Simulation summary

| Compound | System | Theory | Remark | Result |
|---|---|---|---|---|
| SiH3CH3(ads) → SiH2CH3(ads) + H(ads) on Si-terminated Mo3Si(110), CH3-precovered at 7.4 nm⁻² | simulation cell of 1.35 nm² in the surface plane | optB88-vdW//rev-vdW-DF2 | the same calculation in rev-vdW-DF2 missed its lab check on clean surfaces' barriers; the layer rearranges into a lower form than its reference; the layer has a lower arrangement that the search missed; the layer rearranges into a higher form than its reference, and a lower one may exist | transition-state energy relative to the separately adsorbed products 0.62 eV |
| N2_ads → 2 N_ads on Ir(211) (NH precoverage = 9.1 nm⁻²) | simulation cell of 1.09 nm² in the surface plane | RPBE//rev-vdW-DF2 | the barrier may be too high, as the path starts above the reactants' lowest state | transition-state energy relative to the separately adsorbed products 1.17 eV; E_TS − E(gas-phase reactant) 3.26 eV; difference in gas-referenced transition-state energy between the covered and clean surfaces (covered − clean) 1.86 eV |
| elementary step SiH3Cl* → SiH2Cl* + H* on the Co/Si-terminated CoSi(100) surface precovered by 1.3 iPr-amd nm⁻² | 1.56 nm² cell, iPr-amd: N,N'-diisopropylacetamidinate | rev-vdW-DF2 | this method missed its lab check on clean surfaces' barriers | transition-state energy relative to the separately adsorbed products 0.58 eV; E_TS − E(gas-phase reactant) -1.38 eV |